We ran MACE-MPA-0 (machine-learned potential) on Mg4Cd2TeSe5 in P1 (uniaxially strained by +2% along [001], zero transverse strain) and found that its ΔE vs. the undeformed cell is 2.432 meV/atom and its axial stress under uniaxial loading (tensile positive) is 1.317 GPa.

When LaLu3N2Se2F2 in Cm ((010) biaxial strain, ε = +0.5%) is calculated with PET-MAD-S 1.6 (machine-learned potential), the ΔE vs. the undeformed cell is 0.420 meV/atom and the average in-plane normal stress (+ tensile, − compressive) is 0.708 GPa.

We ran BEEF-vdW on PtS in P42/mmc (+2.25% shear strain between [110] and [001]) and found that its ΔE vs. the undeformed cell is 0.817 meV/atom and its shear stress component is 0.594 GPa.

When K3RbGe2As4 in Cm (ε_[100] = +1%, uniaxial) is calculated with PBEsol, the ΔE vs. the undeformed cell is 0.287 meV/atom and the axial stress under uniaxial loading (tensile positive) is 0.295 GPa.